Simulation summary

crystal	symmetry	theory	transverse speed of sound in a polycrystal [km/s]	elastic Debye temperature [K]
Ag<sub>2</sub>CdMg<sub>3</sub>Sc<sub>6</sub>	No. 107	r²SCAN	2.914	345.4
As<sub>2</sub>Ba<sub>2</sub>CaCd<sub>2</sub>MgP<sub>2</sub>	No. 8	r²SCAN	2.493	276.7